First-principles data

We ran HSE06 + SOC on holes in Ag3Bi3TiS8 (R-3m, rhombohedral) and found that its Seebeck coefficient at 900 K (doping 1e+18 per cm³) is 529 μV/K, its Seebeck coefficient at 900 K (doping 1e+19 per cm³) is 422 μV/K, its Seebeck coefficient at 900 K (doping 1e+20 per cm³) is 236 μV/K and its Seebeck coefficient at 900 K (doping 1e+21 per cm³) is 103 μV/K.